We ran r²SCAN+rVV10 on PSbSnZn (I212121) and found that its bulk modulus is 60 GPa.
When WFe2B4 (Immm) is calculated with r2SCAN meta-GGA, the bulk modulus is 270 GPa.
We ran r2SCAN meta-GGA on BaMn3O6 (C2/m) and found that its bulk modulus is 139 GPa.
When Sn3WO6 (C2/c) is calculated with r²SCAN+rVV10, the bulk modulus is 30 GPa.